DFT results

Formula  Space group  Case  Method  Remark  Total magnetic moment per atom [μ_B/atom]
monoclinic MnAu$_{5}$Ag$_{4}$  P2/m, No. 10  -  DFT (PBEsol)  not the ground state  0.41
tetragonal Au$_{7}$Co  I4/mmm, No. 139  -  DFT (r2SCAN)  not the ground state  0.25
ε-Co$_{3}$N  -  collinear AFM, moments changing sign from one (0001) plane to the next  LAK  -  0.00
Mn12Ge5  R32  -  DFT (r2SCAN)  -  1.71
orthorhombic Ni$_{3}$Pd$_{3}$Fe$_{2}$  Pmmm, No. 47  biaxial ε$_{∥}$ = -1%, (001) plane  DFT-LDA  -  1.12
trigonal Al$_{2}$Co$_{8}$TaW  P3m1, No. 156  -  HISS  -  1.13
hexagonal SnMn$_{3}$  P6$_{3}$/mmc, No. 194  -  rVV10  -  1.26
hexagonal Pt$_{6}$CrTa  P$\bar{6}$m2, No. 187  -  DFT-LDA  -  0.37
UHg2  P6/mmm  +2.4% biaxial strain in the (0001) plane  PBEsol+SOC  -  1.01
monoclinic CrCu$_{2}$Cs$_{2}$Te$_{4}$  C2/m, No. 12  -  r2SCAN+rVV10  -  0.31
PuOs2  Fd-3m  -  SOGGA  -  1.42
cubic Al$_{2}$CuO$_{4}$  Fd$\bar{3}$m, No. 227  uniaxial [001] strain of -0.5%  DFT (PBEsol)  -  0.14